Simulation summary

| Formula | Symmetry | Case | Method | Remark | Result |
|---|---|---|---|---|---|
| gas-phase oxidative addition (OA) step [Ir(acac)(CO)₂] + CH₃OH → [IrH(CH₃O)(acac)(CO)₂] | - | acac: acetylacetonate | ωB97X-D3(BJ) | - | Hirshfeld partial charge on the Ir atom of the first reactant 0.09 e; reacting O-H bond distance in reactant 2 0.96 Å; Mayer bond index for the O-H bond that reacts in the second reactant 0.98; O Hirshfeld charge (reactant 2) -0.26 e |
| gas-phase dissociative ionization e⁻ + AlMe2(tBu) → AlMe2⁺ + tBu + 2 e⁻ | - | - | CCSD(T)//ωB97X-D3(BJ) | not checked against measurements | 0 K thermochemical limit for the reaction 9.19 eV |
| beta-Si3N4 | P63/m | Os on Si's site, net spin 1 μB at charge +1 and 0 μB at charge 0 | DD-r2SCAN | - | (+1/0) charge transition level above the VBM 2.02 eV; donor ionization energy (+1/0) 4.93 eV |
| gaseous RhCp(NMe3) | - | name: (cyclopentadienyl)(trimethylamine)rhodium | PBE0-D3(BJ)//ωB97X-D3(BJ) | not checked against measurements; a ground state's spin is unsure; the ion is at best metastable | negative-ion vertical detachment energy 0.44 eV |
| organosilicate glass (SiCOH) with two methyl groups to three Si (modelled as Si27C18O45H54) | - | reaction Si-CH3 + HBr → Si-Br + CH4 of one molecule with one Si-CH3 bond, at one 1.83 Å bond picked as typical, with the attacked Si bonded to 3 O and 1 C, and the leaving C to 3 H and 1 Si at angles of 109°, 110° and 113° to the bond, with the molecule beside it, before it reacts | r2SCAN+rVV10 | the glass is a bond-switching model | Bader charge on Si at the site of attack 3.15 e; QTAIM charge of the leaving C atom -0.83 e; QTAIM charge of the molecule's Br atom -0.25 e; net Bader charge on the transferring H 0.24 e |
| HfO₂ in the tetragonal P42/nmc phase with 3.12% calcium and 6.25% niobium substitution on the cation sublattice | - | stress-free, one quasi-random Hf29Nb2CaO64 cell | r2SCAN+rVV10 | not checked against measurements; the tetragonal cell is distorted, and is tetragonal only on average | calculated E_g (counting any defect levels) 3.7 eV |
| wurtzite GaN | P63mc | B on Ga's site next to interstitial N, in its lowest form at each charge | HSE06 | not checked against measurements | lowest eigenvalue of the elastic dipole tensor in charge state +1, with the Fermi level at the VBM (positive for lattice expansion) -6.4 eV; intermediate principal double-force moment of the defect (elastic dipole, positive = expansive), charge +1, Fermi level at the top of the valence band -4.2 eV; maximum eigenvalue of the elastic dipole tensor P_ij for q = +1 and E_F = E_VBM (positive = expansive) 9.8 eV |
| SiBr surface species on an WSi₂(112) slab (tetragonal, Si-terminated) | - | - | r2SCAN+rVV10//rev-vdW-DF2 | the same calculation in rev-vdW-DF2 missed its lab check | formation energy referenced to gas-phase SiH₄, HBr and H₂ -1.24 eV |
| Cl on O's site in amorphous In-Ga oxide (In:Ga = 2:1) | - | - | r2SCAN | a learned potential made the glass; not checked against measurements; some sites trap no further electrons; some of its traps are shallow in r2SCAN, and may ionise in a larger cell | standard deviation over sites of the Fermi level at which charge states +1 and -1 have equal formation energy 0.36 eV |
| a-InZnO (In:Zn = 1:1) | - | O atom (bonded to 2 In and 2 Zn; 3.50 Å from the defect) at an O vacancy (charge 0; the missing O was bonded to 2 In and 1 Zn; nearest metals In at 1.7 Å, Zn at 2.0 Å, In at 2.2 Å, In at 3.1 Å and Zn at 3.8 Å) | r2SCAN | such values missed their lab check; a learned potential made the glass; the sign means little, as η is near 1 | ¹⁷O quadrupole coupling constant (C_Q) 1.63 MHz; asymmetry parameter of the nuclear quadrupole interaction 0.92 |
| Si(100)-2×1 surface saturated with H–Si–Si–NH₂ dimers, all oriented the same way within a row | - | C atom (in C5H8O2; bonded to H and 2 C) of reacted acetylacetone (enol) (inserted into a surface Si-Si bond), coverage 0.85 per nm² | PBEsol ΔSCF on r2SCAN+rVV10 geometries | other products may be lower | carbon 1s ionisation energy referred to the adsorbate-free surface's vacuum level after calibration against a single measured line 288.28 eV |
| a-InGaO (In:Ga = 1:2) | - | O atom (bonded to 1 In and 2 Ga; 3.92 Å from the defect) at an O vacancy (charge +2; the missing O was bonded to 4 In; nearest metals In at 2.0 Å, In at 2.2 Å, In at 2.5 Å, Ga at 3.2 Å and In at 3.5 Å) | HSE06 on r2SCAN geometries | such values missed their lab check; a learned potential made the glass; includes a lasting rearrangement of the glass | ¹⁷O quadrupole coupling constant (C_Q) 6.08 MHz |
| reaction AlCpI2* → AlCpI* + I* on Al/Rh-terminated RhAl(110) | - | - | RPBE//rev-vdW-DF2 | the barrier may be far too high, as the path may not begin at the reactant's lowest pose; no saddle, as the path falls straight to the products; further bonds break past the saddle; the top lies below the separated reactants or products | E_max(proposed path) − E(adsorbed reactant) -0.06 eV; maximum energy along the proposed reaction path, relative to the gas-phase reactant -1.04 eV |
| dissociative ionization of gaseous WOI₂ into WOI + I⁺ + 2 e⁻ by electron impact | - | - | PBE0-D3(BJ)//ωB97X-D3(BJ) | not checked against measurements; includes a large, rough spin-orbit shift | 0 K thermochemical limit for the reaction 13.75 eV |
| Si nitride Si-N bond cleavage by HF₂⁻ (Si(OH)₃-NHSiF₃ cluster, aqueous phase) | - | 3 further explicit waters, etchant at 1 mol/L, associative path | LC-ωPBE-D3(BJ)/SMD//B3LYP-D4 | this method missed its lab check | Gibbs energy of the third reaction intermediate (adduct) minus the summed Gibbs energies of the individual reactants at 25 °C 22.2 kJ/mol; ΔG(TS4) vs. separated reactants (Si–N cleavage, 25 °C) 25.4 kJ/mol; ΔG_PC relative to isolated reactants (T = 25 °C) -11.1 kJ/mol |
| 2H-WS2 | P63/mmc | vacancy of S next to interstitial H, 2H polytype, at the measured lattice, charge +1, C3v symmetry, local vibrational mode: the 2nd highest of 2, 2-fold degenerate | HSE06 | - | wave number within the harmonic approximation 840 cm^-1 |
| gas-phase DI channel e⁻ + ZrI₄ → 2e⁻ + ZrI₃⁺ + I | - | - | B2GP-PLYP-D3(BJ)//ωB97X-D3(BJ) | not checked against measurements; includes a large, rough spin-orbit shift | 0 K thermochemical limit for the reaction 10.87 eV |
| gas-phase dissociative ionization e⁻ + AlH(iPr) → Al(iPr)⁺ + H + 2 e⁻ | - | - | ωB97M-V//ωB97X-D3(BJ) | not checked against measurements | 0 K thermochemical limit for the reaction 9.03 eV |
| intermetallic Al₃Ir | #194 | r2SCAN structure | LAK + Boltzmann transport with a constant mean free path | the same calculation in r2SCAN missed its lab check; a component's sign depends on the scattering that is assumed | ordinary Hall effect (OHE) coefficient in a weak a-axis magnetic field at 295 K (negative for electrons) -2.30 ×10⁻¹⁰ m³/C; 295 K low-field ordinary Hall coefficient (B along c, electrons negative, holes positive) 10.4 ×10⁻¹⁰ m³/C; orientation-averaged normal Hall coefficient at 295 K (low field, negative for n-type conduction) 1.93 ×10⁻¹⁰ m³/C |
| Y,Sc-codoped polar orthorhombic (Pca2_1) HfO₂ with Y on 6.25% and Sc on 6.25% of the cation sites and compensating vacancies on 3.12% of the O sites | - | stress-free, one quasi-random Hf28Y2Sc2O62 cell, uniform polarization reversal with the polar and spacer layers swapping roles | HSE06 on r2SCAN+rVV10 geometries | - | calculated E_g (at the transition state) 5.8 eV |
| freestanding (101)-oriented ZrO₂ thin film 8 cation layers thick, cut from the ferroelectric orthorhombic Pca2_1 phase | - | polar axis c, with 3 H2O taken up on each face per 37 Å² cell | one-shot HSE06 on r2SCAN+rVV10 orbitals and geometries | not checked against measurements; it may have no barrier to the lower form; sensitive to the arrangement of H; only metastable; the k-mesh can miss a band edge | depth of the bulk conduction band minimum below the vacuum level of the positive polar face 0.28 eV; electron affinity from the bulk CBM at the negative polar surface 2.77 eV |
| indium monophosphide | - | substitutional Cu impurity at the In site, in its lowest form at each charge | HSE06 | - | V_rel (q = -2, E_F = VBM) -15.8 Å3; trace of the relaxation volume tensor for q = -2, E_F at the CBM -44.2 Å3; sensitivity of the defect formation energy to biaxial tensile strain in the (001) plane, charge state -2, electron chemical potential at the VBM 63 meV/%; rate of change of formation energy with axial tensile strain, stress applied along [110] only, charge -2, electron chemical potential at the valence band maximum 31 meV/% |
| bare Mo(110) | - | C atom (bonded to 3 H and S) of intact adsorbed MeSH, coverage 0.89 per nm² | PBEsol ΔSCF on r2SCAN+rVV10 geometries | its lab check passed, but had no case like this; at best metastable, as a reacted form is lower | binding energy E_b of the carbon 1s level with respect to the Fermi energy after calibration to one experimental line 285.03 eV |
| amorphous multicomponent oxide with In, Ga and Zn cations in a mole ratio of 1:3:2 | - | Ga atom (bonded to 4 O; 3.24 Å from the defect) at an O vacancy (charge +2; the missing O was bonded to 1 In, 1 Ga and 1 Zn; nearest metals Zn at 2.4 Å, In at 2.9 Å, Ga at 3.2 Å, Ga at 3.3 Å and Ga at 3.4 Å) | HSE06 on r2SCAN geometries | such values missed their lab check; a learned potential made the glass | C_Q (e²qQ/h) of ⁷¹Ga -29.8 MHz |